1. Mo(NH)Br<sub>2</sub> bound to the (001) face of β-Mo<sub>2</sub>N terminated by both molybdenum and nitrogen: optB88-vdW//rev-vdW-DF2 (remark: the same calculation in rev-vdW-DF2 missed its lab check; some starts fell apart, so it may be short-lived) formation energy referenced to solid Mo and gas-phase HBr, NH<sub>3</sub> and H<sub>2</sub> -3.72 eV
2. Co(Me-amd) adsorbed on Co/Si-terminated CoSi(100), Me-amd: N,N'-dimethylacetamidinate: RPBE//rev-vdW-DF2 (remark: the same calculation in rev-vdW-DF2 missed its lab check) formation energy referenced to solid Co and gas-phase CH<sub>4</sub>, NH<sub>3</sub> and H<sub>2</sub> 5.14 eV
3. CH<sub>2</sub>CH on Mo(110): r2SCAN+rVV10//rev-vdW-DF2 (remark: the same calculation in rev-vdW-DF2 missed its lab check; some starts fell apart, so it may be short-lived) formation energy referenced to gas-phase CH<sub>4</sub> and H<sub>2</sub> 0.87 eV
4. SiH<sub>3</sub>SiH on the Si-terminated C49-TiSi<sub>2</sub>(021) surface (a < c < b): r2SCAN+rVV10//rev-vdW-DF2 (remark: the same calculation in rev-vdW-DF2 missed its lab check) formation energy referenced to gas-phase SiH<sub>4</sub> and H<sub>2</sub> -0.99 eV
5. SiHF2 adsorbed on Si-terminated PtSi(011) (axes b < a < c): optB88-vdW//rev-vdW-DF2 (remark: the same calculation in rev-vdW-DF2 missed its lab check) reaction energy to form it from the gases HF, SiH<sub>4</sub> and H<sub>2</sub> -3.43 eV
6. Zn(Me-amd) adsorbed on Co(0001), Me-amd: N,N'-dimethylacetamidinate: r2SCAN+rVV10//rev-vdW-DF2 (remark: the same calculation in rev-vdW-DF2 missed its lab check; some starts fell apart, so it may be short-lived) formation energy referenced to solid Zn and gas-phase CH<sub>4</sub>, NH<sub>3</sub> and H<sub>2</sub> 3.78 eV
7. O-site N dopant in low-density a-InGaZnO<sub>4</sub> (5.53 g/cc), n-type limit (E<sub>F</sub> at the CBM), chemical potentials set by ½N<sub>2</sub> and ½O<sub>2</sub>, original first shell of the O site: Ga at 1.88 Å, Zn at 1.96, 2.03 and 2.12 Å: HSE06 (relaxed in HSE06) (remark: a learned potential made the glass; not checked against measurements, and a related check on crystals missed; one site in one model) E<sub>form</sub>, charge state -1 3.46 eV
8. Ir(cyclo[C(CH2)CHCHCHCH])(cod) adsorbed on Ir(211), cod: 1,5-cyclooctadiene: rev-vdW-DF2 (remark: this method missed its lab check) formation energy w.r.t. Ir(s) + CH<sub>4</sub>(g) + H<sub>2</sub>(g) 10.18 eV
9. CCCC on Rh(211): rev-vdW-DF2 (remark: this method missed its lab check) formation energy referenced to gas-phase CH<sub>4</sub> and H<sub>2</sub> 5.58 eV
10. Ru(PF<sub>3</sub>)<sub>3</sub> adsorbed on the (100) facet of RuAl with Al as the terminating layer: rev-vdW-DF2 (remark: this method missed its lab check; some starts fell apart, so it may be short-lived) formation energy referenced to solid Ru and gas-phase HF, PH<sub>3</sub> and H<sub>2</sub> -8.51 eV
11. SiH<sub>3</sub>SiH<sub>2</sub> adsorbed on a (0001) ruthenium surface already carrying 1.9 acetylacetonate groups per square nanometer, 1.59 nm² cell, acac: acetylacetonate: optB88-vdW//rev-vdW-DF2 (remark: the same calculation in rev-vdW-DF2 missed its lab check on clean surfaces; an adsorbate has partly split; an adsorbed state may be short-lived) formation energy referenced to gas-phase SiH<sub>4</sub> and H<sub>2</sub> -3.76 eV
12. Al(C<sub>2</sub>H<sub>5</sub>)I on Al-terminated θ-CuAl<sub>2</sub>(001): RPBE//rev-vdW-DF2 (remark: the same calculation in rev-vdW-DF2 missed its lab check) formation energy referenced to solid Al and gas-phase CH<sub>4</sub>, HI and H<sub>2</sub> 0.03 eV
13. CH<sub>3</sub>C(C)CH<sub>3</sub> on Ni(111): optB88-vdW//rev-vdW-DF2 (remark: the same calculation in rev-vdW-DF2 missed its lab check) formation energy referenced to gas-phase CH<sub>4</sub> and H<sub>2</sub> 2.81 eV
14. fluorine substituting for oxygen in amorphous gallium zinc oxide with Ga:Zn = 1:2, O site whose first shell was Zn at 1.90, 1.92, 1.95 and 2.04 Å, electron chemical potential at the CBM, atomic chemical potentials set by ½F<sub>2</sub> and ½O<sub>2</sub>: DD-PBE0 (remark: a learned potential made the glass; not checked against measurements; one site in one model) E<sub>form</sub>, charge state +1 -0.16 eV
15. CCC on Si-terminated tetragonal WSi<sub>2</sub>(112): RPBE//rev-vdW-DF2 (remark: the same calculation in rev-vdW-DF2 missed its lab check; the surface itself rearranges) formation energy referenced to gas-phase CH<sub>4</sub> and H<sub>2</sub> 6.13 eV
16. one added water molecule (whole or as two hydroxyls) in amorphous Ga-Zn oxide (Ga:Zn = 2:1), at a site beside a void where it rests at charge 0 as a whole molecule, with O bonded to Zn at 2.14 Å, Fermi level at the conduction band minimum, against water vapour: HISS (remark: a learned potential made the glass; not checked against measurements, and a related check on crystals missed; without dispersion; one site in one model) E<sub>form</sub>, charge state 0 -0.51 eV
17. single oxygen vacancy near the interface between (100)-oriented orthorhombic Hf<sub>0.5</sub>Zr<sub>0.5</sub>O<sub>2</sub> and the amorphous SiO<sub>2</sub> beneath it, 0.6 Å into the amorphous SiO2 from interface 1, at a site bonded to 1 Hf + 1 Si, Fermi level at the VBM of orthorhombic Hf0.5Zr0.5O2, against O2 molecules: HSE06 (remark: one site in one model; not checked against measurements) E<sub>form</sub>(q = +1) 2.27 eV, E<sub>form</sub>(q = 0) 5.04 eV
18. H_i defect in amorphous In-Ga-Zn oxide, cation ratio In:Ga:Zn = 2:2:1, mean over sites, E<sub>F</sub> = E<sub>CBM</sub>, vs. ½H<sub>2</sub>: DD-PBE0 (remark: a learned potential made the glass; not checked against measurements; some of its traps are shallow in r2SCAN, and may ionise in a larger cell) E<sub>form</sub>, charge state -1 0.23 eV
19. SiH2SiH2 adsorbed on Si-terminated ZrSi2(021) (axes c < a < b): optB88-vdW//rev-vdW-DF2 (remark: the same calculation in rev-vdW-DF2 missed its lab check) formation energy referenced to gas-phase SiH<sub>4</sub> and H<sub>2</sub> -1.82 eV
20. CHCCH adsorbed on Cu(111): RPBE//rev-vdW-DF2 (remark: the same calculation in rev-vdW-DF2 missed its lab check) formation energy referenced to gas-phase CH<sub>4</sub> and H<sub>2</sub> 6.24 eV
21. F on O's site in amorphous Ga-Zn oxide (Ga:Zn = 1:5), at an O site originally bonded to Zn at 1.88 Å, Zn at 1.90 Å, Ga at 1.98 Å, Fermi level at the conduction band minimum, against ½F2 and ½O2: DD-PBE0 (remark: a learned potential made the glass; not checked against measurements; one site in one model) E<sub>form</sub>, charge state +1 -0.88 eV, E<sub>form</sub>, charge state -1 0.11 eV
22. SiHI2 adsorbed on Si-terminated CoSi2(111) precovered with 4.0 (Cp) per nm², slab area 1.49 × 10⁻¹⁴ cm² per cell: optB88-vdW//rev-vdW-DF2 (remark: the same calculation in rev-vdW-DF2 missed its lab check on clean surfaces; the layer rearranges into a higher form than its reference, and a lower one may exist) reaction energy to form it from the gases HI, SiH<sub>4</sub> and H<sub>2</sub> -1.22 eV
23. OSiO adsorbed on the (10-12) facet of TaSi<sub>2</sub> with Si as the terminating layer: r2SCAN+rVV10//rev-vdW-DF2 (remark: the same calculation in rev-vdW-DF2 missed its lab check) reaction energy to form it from the gases H<sub>2</sub>O, SiH<sub>4</sub> and H<sub>2</sub> -2.45 eV
24. H interstitial near the Si(001) interface with SiO<sub>2</sub>, 7.1 Å into the Si from interface 1, bonded to 2 Si at charge +1, bonded to 1 Si at charge -1, Fermi level at the VBM of Si, against H2 molecules: r²SCAN (remark: one site in one model; its depth differs with its charge; not checked against measurements) E<sub>form</sub>(q = -1) 2.20 eV
25. O_i defect in amorphous In-Ga-Zn oxide, cation ratio In:Ga:Zn = 3:2:1, at a site where it rests at charge 0 as a peroxide ion, with O bonded to In at 2.14 Å, In at 2.14 Å, and O bonded to Zn at 1.96 Å, In at 2.24 Å, Zn at 2.30 Å, Fermi level at the conduction band minimum, against ½O2: HSE06 (remark: a learned potential made the glass; not checked against measurements, and a related check on crystals missed; one site in one model) E<sub>form</sub>, charge state 0 1.21 eV, E<sub>form</sub>, charge state -2 -0.91 eV
26. fluorine substituting for oxygen in amorphous indium zinc oxide with In:Zn = 1:1, O site whose first shell was In at 2.08, 2.09, 2.26 and 2.33 Å, electron chemical potential at the CBM, atomic chemical potentials set by ½F<sub>2</sub> and ½O<sub>2</sub>: HSE06 (remark: a learned potential made the glass; not checked against measurements; one site in one model) E<sub>form</sub>, charge state +1 -1.63 eV
27. interstitial F in amorphous Ga2O3, at a site where it rests at charge -1 as a fluoride ion, with F bonded to Ga at 1.89 Å, Ga at 2.07 Å, Fermi level at the conduction band minimum, against ½F2: r²SCAN (remark: a learned potential made the glass; not checked against measurements; one site in one model) E<sub>form</sub>, charge state -1 -3.57 eV
28. Ta(CO) adsorbed on the (110) facet of Al<sub>3</sub>Ta with Al as the terminating layer: rev-vdW-DF2 (remark: this method missed its lab check) formation energy referenced to solid Ta and gas-phase CH<sub>4</sub>, H<sub>2</sub>O and H<sub>2</sub> 2.73 eV
29. AlHBr adsorbed on the Al/Sc-terminated Al<sub>3</sub>Sc(111) surface: r2SCAN+rVV10//rev-vdW-DF2 (remark: the same calculation in rev-vdW-DF2 missed its lab check) energy of formation from Al(s) and HBr(g) -2.03 eV
30. SiF<sub>2</sub>CH<sub>3</sub> adsorbed on the (110) facet of Mo<sub>5</sub>Si<sub>3</sub> with Si as the terminating layer: rev-vdW-DF2 (remark: this method missed its lab check) ΔE<sub>form</sub> (ref. CH<sub>4</sub>(g), SiH<sub>4</sub>(g), HF(g), H<sub>2</sub>(g)) -3.18 eV
31. nitrogen substituting for oxygen in amorphous indium gallium zinc oxide (In:Ga:Zn = 4:1:1), O site originally coordinated by three In at 2.11, 2.11 and 2.11 Å, Fermi level at the CBM, relative to ½N<sub>2</sub> and ½O<sub>2</sub>: DD-PBE0 (remark: a learned potential made the glass; not checked against measurements, and a related check on crystals missed; a single hole may be bound too weakly; one site in one model; may include the glass's own relaxation) E<sub>form</sub>, charge state 0 4.75 eV
32. fluorine substituting for oxygen in amorphous indium gallium oxide with In:Ga = 2:1, on O site, pre-defect bond distances to Ga/In/In = 1.83/2.03/2.11 Å, E<sub>C</sub> − E<sub>F</sub> = 0, w.r.t. ½F<sub>2</sub> and ½O<sub>2</sub>: r²SCAN (remark: a learned potential made the glass; not checked against measurements; one site in one model; in a larger cell the conduction band may take its electrons; the ion has left its site, so it's more like an interstitial near a neutral vacancy) E<sub>form</sub>, charge state -1 1.16 eV